Computed values

| crystal | space group | system | measured | functional | remark | result |
|---|---|---|---|---|---|---|
| Sn3PtS7Se | R3m | - | - | PET-OMAD-S (machine-learned potential) | - | V/N 23 Å3/atom |
| Ga2Al3N4As | R3m | - | - | MACE-MPA-0 (machine-learned potential) | without LO-TO splitting | top zone-centre optical mode 741 cm⁻¹ |
| AuAgSn3 | C2 | - | - | MACE-MPA-0 (machine-learned potential) | - | formation energy per atom 0.0 eV per atom |
| anatase-type SnO2 | - | +2.4% biaxial strain in the (001) plane | unstrained SnO2 (cassiterite, P42/mnm): static permittivity 14 (natural mineral, dielectric-liquid separation method) | revPBE+D3(BJ) | - | εs 11 |
| Ni3Pd | P-3m1 | - | - | LDA | - | calculated band gap 0.0 eV |
| InAs | Pmmn | - | InAs (F-43m): bulk modulus 57.2 GPa | PET-OMat-S (machine-learned potential) | - | B0 59 GPa |
| PtNi4Si10 | R-3m | - | - | PBEsol | - | V/N 14 Å3/atom |
| InGaAs2 | Pmm2 | - | - | LDA | - | configurational energy (Pmn21 ordering taken as zero) 6.991 meV atom⁻¹ |
| VOCl | - | 2D slab | - | PBE | - | workfunction 5.1 eV |
| Zn4S3Se | P3m1 | +1% uniaxial strain along [11-20] | - | PBEsol | - | direction-averaged hole mass mh (harmonic mean) 0.367 m₀; energy difference ΔE with respect to the unstrained lattice 0.487 meV atom⁻¹; uniaxial stress (+ tensile, − compressive) 0.869 GPa |
| CsNiI3 | P6_3/mmc | - | - | r2SCAN+rVV10 | - | electron effective mass m* 1.89 m₀ |
| LaYO3 | P3m1 | -3.6% biaxial strain in the (11-20) plane, other dimensions held | - | B3LYP | - | calculated smallest valence-to-conduction band gap at the same k-point 6.387 eV |
| HfSeO5 | Pnma | - | - | WC | doubtful | direction-averaged hole mass mh (harmonic mean) 1.775 m₀ |
| 2H-NbS2 | - | at 2 GPa | - | GFN1-xTB (tight binding) | - | DOS near EF (about ±0.2 eV) 1.402 states/eV per atom |
| Ti4CN3 | Pmmm | at 12 GPa | - | PBEsol | - | DOS near EF (about ±0.4 eV) 0.341 states/eV per atom |
| Sc3In2N5 | I4/mmm | - | - | PBE | - | V/N 12 Å3/atom |
| beta-Si3N4 | P6_3/m | started as P63/m | Si3N4 (amorphous): band gap 5.0 eV (stoichiometric) | PBE | - | calculated band gap 4.2 eV |
| Cs2Ru2Fe2O7 | P-1 | - | - | PBE+U | - | net magnetization 0.0 μ_B/atom |
| Pb2ZrHfO6 | Amm2 | - | - | PBE0 | - | calculated band gap 3.9 eV |
| Cu2FeSnS4 | Fmm2 | - | - | WC | - | net magnetization 0.0 μ_B/atom |
| HfZrGe4Si2O16 | C2/m | -2.25% biaxial strain in the (001) plane | - | PBEsol | - | calculated band gap 1.9 eV |
| Nb2SeS | P-6m2 | - | - | PBEsol+SOC | - | DOS near EF (about ±0.2 eV) 0.718 states/eV per atom; mean Fermi velocity ⟨vF⟩ 4.637 10⁵ m/s |
| EuIn2Al2 | Imm2 | - | - | PBE | - | net magnetization 1.4 μ_B/atom |
| α-V2O5 | Pmmn | - | optical gap 2.2 eV (orthorhombic, single crystal, optical absorption edge) | HSE03 | - | calculated band gap 3.0 eV |
| SnC | P63mc | - | - | PBEsol | - | electron effective mass m* 0.09 m₀ |
| In2GaAlO6 | P-6m2 | -2.25% biaxial strain in the (0001) plane, other dimensions held | - | MACE-MPA-0 (machine-learned potential) | - | energy difference ΔE with respect to the unstrained lattice 15.32 meV atom⁻¹; mean in-plane stress σ∥ (positive = tensile) -9.934 GPa |
| NaLiFe2F6 | Amm2 | spins alternating (100) planes | - | PBEsol | - | calculated density 3.991 g/cm³; average nearest-neighbor distance 2.076 Å |
| CaAl2ZrO6 | R32 | - | - | PBEsol | - | direction-averaged hole mass mh (harmonic mean) 0.974 m₀ |
| WMoO6 | P4cc | +1% biaxial strain in the (001) plane, other dimensions held | - | PBE | - | direction-averaged hole mass mh (harmonic mean) 4.725 m₀; energy difference ΔE with respect to the unstrained lattice 1.290 meV atom⁻¹; mean in-plane stress σ∥ (positive = tensile) 1.444 GPa |
| CoNi3Pt8 | Pm-3m | - | - | LAK | doubtful: it includes the strain energy of another functional's geometry | formation energy per atom 0.0 eV per atom |
| PbSnSe2 | R-3m | on the lattice of PbSnS2 | - | PBE | - | lowest optical phonon frequency at Γ (imaginary shown as negative) 72.02 cm⁻¹ |
| cubic BaZrO3 | Pm-3m | on the lattice of SrZrO3 | - | TASK | doubtful | direction-averaged hole mass mh (harmonic mean) 1.230 m₀ |